Computed values

When substitutional Si on an Al site near the amorphous Al2O3/amorphous SiO2 interface (a-Al2O3 side, 4.9 Å from interface 2, site with 5 O nearest neighbors) is calculated with DFT-r2SCAN (remark: one site in one model; one charge is only metastable; the glass itself may hold the carrier; includes a wider rearrangement of the stack; the same calculation in HSE06 missed its lab check), the E(+2/+1) − EV, with EV of amorphous Al2O3 is -0.65 eV.